Crystal	Symmetry	System	Functional	Remark	Result
triclinic Ga2Al2N3As	#1	-	HISS	-	average DOS within approximately ±0.4 eV of the Fermi level 0.020 states/eV per atom
tetragonal MgPd14In	#123	neutral vacancy on the Pd sublattice (site 2 of 5), 32-atom cell, chemical potentials of the pure elements	MACE-MPA-0 (machine-learned potential)	-	E_form 1.25 eV
monoclinic Hf2TiN3	#11	Zr incorporated on the Hf sublattice (site 1 of 2), 25% Zr substitution	N12-SX	-	average DOS within approximately ±0.4 eV of the Fermi level 0.282 states/eV per atom
rhombohedral Cu7Al6(10-11)	#166	12.4 Å thick layer	PBEsol	-	average DOS within approximately ±0.2 eV of the Fermi level 0.288 states/eV per atom
MgCdZn2O4	I-4	N substituting for O, 1 in 16	r2SCAN	-	substitutional energy 4.94 eV
dolomite-type SrMgC2O6	-	Ga incorporated on the C sublattice, 1/8 substitution	TASK	-	M_tot per cell 0.998 μ_B; highest spin moment of any atom 0.172 μ_B
In2Ga3N5	Cm	-	r2SCAN	-	unit-cell parameter a 5.753 Å; b-axis length 3.322 Å; c-axis length 13.82 Å
monoclinic ZrSn2TeSSe4	#8	-	vdW-DF2	doubtful: it includes the strain energy of another functional's geometry	ΔE_mix vs. Cm ZrSn2S2Se4 and Cm ZrSn2Te2Se4 16.54 meV per atom